DFT results

rVV10 run on ordered In0.5Al1.5O3 (R3, No. 146), neutral aluminum vacancy (V_{Al}) (site 1 of 3), supercell of 40 atoms finished: computed largest eigenvalue gap in the neighborhood of the Fermi level = 3.049 eV, computed HOMO-LUMO gap = 0.000 eV
hybrid DFT (HSE06) run on 4H-SnS2, 2D sheet, 3 monolayers finished: electron affinity = 5.04 eV; vs observed: SnS2 (P-3m1): electron affinity 4.2 eV
DFT (r2SCAN) run on CuNiSe2 (P3m1) finished: a = 3.807 Å, c-axis lattice parameter = 17.53 Å
PBE+D3(BJ) run on GaS (P6_3mc, No. 186), substitutional phosphorus on the sulfur site (P_{S}) (site 1 of 4), 1 out of 24 finished: a = 3.609 Å, c-axis lattice parameter = 30.35 Å, average distance from the impurity site to the 3 nearest atoms = 2.304 Å, relative change in volume per atom = -0.561 %
DFT-PBE run on AgCuS (Cmcm, No. 63), substitutional manganese on the copper site (Mn_{Cu}), +1.5% (001) epitaxial strain, dopant fraction 1/8 finished: a = 4.033 Å, lattice parameter b = 6.940 Å, c-axis lattice parameter = 8.548 Å, average distance from the impurity site to the 3 nearest atoms = 2.368 Å, relative change in volume per atom = 2.323 %
PBEsol0 run on ordered GaSb0.25As0.75 (P3m1, No. 156), substitutional indium on the gallium site (In_{Ga}) (site 3 of 4), 1 out of 16 finished: computed largest eigenvalue gap in the neighborhood of the Fermi level = 0.901 eV, computed HOMO-LUMO gap = 0.901 eV; vs observed: GaSb0.25As0.75 (alloy, F-43m): band gap 1.08 eV (film, 300 K, photoemission)
DFT-PBE run on C54-TiSi2, substitutional antimony on the silicon site (Sb_{Si}), doped with 6.25% antimony and biaxially strained by +2.4% in the (001) plane finished: density of states N(E) averaged over approximately E_F ± 0.4 eV = 0.342 states/eV per atom
hybrid DFT (HSE06) run on Al2NP (P3m1), (11-20) surface, 8.7 Å film finished: electron affinity = 3.53 eV
HSE06@PBE run on zinc-blende AlP (F-43m, No. 216) finished: computed E_g = 2.30 eV; vs observed: band gap 2.5 eV (0 K)
DFT (LDA) run on Si3CGe2 (I-4m2), (100) surface, 5.4 Å film finished: density of states N(E) averaged over approximately E_F ± 0.2 eV = 0.432 states/eV per atom
r2SCAN+rVV10 run on Mo2SSe3 (Cm) finished: computed lowest direct bandgap = 1.400 eV
PET-OMAD-S (machine-learned potential) run on Hf3NbN4 (C2/m, No. 12), (100) surface, 15.5 Å thick layer finished: surface energy γ = 2.44 J/m²